Calculations on γ-CuTi with r²SCAN yield a D(E_F) of 0.58 per eV per atom. Calculations on orthorhombic Ca3Ga2Zn3 (Cmcm) with r²SCAN yield a nearest-neighbour Zn–Ga distance of 2.55 Å and a nearest-neighbour Ca–Zn distance of 3.08 Å. With r2SCAN+rVV10, we obtain for La4PtN2Te2 (C2/m) a hole effective mass at 6° from the a axis of 0.45 m_e, a hole effective mass along [010] of 1.4 m_e and a valence-band hole effective mass at an angle of 6° to the reciprocal axis c* of 1.9 m_e. Calculations on rhombohedral IOPaSe (R3m) with r2SCAN shifted to the HSE06 gap+SOC yield a long-wavelength refractive index of 2.96, an optical permittivity ε_opt of 8.79, a refractive index n (λ = 589 nm) of 3.42, a zero-frequency electronic birefringence Δn(0) of 0.187, a birefringence at 589 nm of 0.303 and a direct absorption onset at α = 1 μm⁻¹ of 1.27 eV. With r2SCAN+rVV10 shifted to the HSE06 gap, we obtain for triclinic C10H17ON (P1) a long-wavelength refractive index of 1.59, an optical permittivity ε_opt of 2.54, a refractive index n (λ = 589 nm) of 1.61, a zero-frequency electronic birefringence Δn(0) of 0.095, a birefringence at 589 nm of 0.100 and a ν_d of 67. With r2SCAN+SOC, we obtain for TiVPt2 (P4/mmm) an orbital moment of V for c-axis magnetisation of 0.003 Bohr magnetons and a local orbital moment on V for spin quantisation along the a axis of 0.004 Bohr magnetons. Calculations on cubic Ba4LaO12Zr3 (Im-3m) with r²SCAN yield an electron occupation of the 4d subshell per zirconium atom of 1.8, a mean energy of the filled zirconium 4d states measured from the Fermi level of -2.63 eV, an electron occupation of the 2p subshell per oxygen atom of 5.0 and a mean energy of the filled oxygen 2p states measured from the Fermi level of -1.63 eV. With r²SCAN, we obtain for tetragonal MgGa2S4 (magnesium thiogallate) (I-4) an energy separation between the two highest valence bands of 0.02 eV. With r2SCAN+rVV10, we obtain for rhombohedral As2Pb3S4Te2 (R-3m) an effective mass of electrons in the (001) plane of 0.22 m_e and an effective mass of electrons along the crystallographic c axis of 0.20 m_e. With r²SCAN, we obtain for La2MnCu3Ge4 (P-4m2) a mean net atomic charge of La from Bader analysis of 1.54 e, a mean net atomic charge of Mn from Bader analysis of 0.52 e, a mean net atomic charge of Cu from Bader analysis of -0.28 e and a mean net atomic charge of Ge from Bader analysis of -0.69 e. Calculations on tetragonal IrPt2V3 (P4/mmm) with r²SCAN yield an intraband plasma frequency of 4.38 eV, a v_F,rms of 3.99 ×10⁵ m/s, a product of resistivity and mean free path of 11.2 ×10⁻¹⁶ Ω m², a lowest free-carrier plasma energy of 3.85 eV, a maximum Drude plasma frequency of 4.62 eV and a resistivity–mean free path product along the best axis of 10.1 ×10⁻¹⁶ Ω m². With r2SCAN+rVV10, we obtain for the 237Np Mössbauer spectrum of monoclinic NpRb2SrTe4 (P2/m) a Np isomer shift relative to NpAl2 of 6 mm/s. With HSE, we obtain for monoclinic Ag2AlCuF6 (C2/m) a theoretical VBM–CBM gap of 3.03 eV. Calculations on hexagonal Ce3Sb5Ti (P6_3/mcm) with r2SCAN+rVV10 yield a nearest-neighbour Ti–Sb distance of 2.84 Å, a distance between nearest antimony atoms of 3.11 Å and a nearest-neighbour Ce–Sb distance of 3.18 Å. Calculations on Nb12WSn3 (Pmmm) with r²SCAN yield a mean net atomic charge of Nb from Bader analysis of 0.35 e, a mean net atomic charge of W from Bader analysis of -1.19 e and a mean net atomic charge of Sn from Bader analysis of -1.01 e. Calculations on orthorhombic Mo5PdV6 (Immm) with r²SCAN yield a nearest-neighbour V–Mo distance of 2.60 Å and a nearest-neighbour V–Pd distance of 2.68 Å.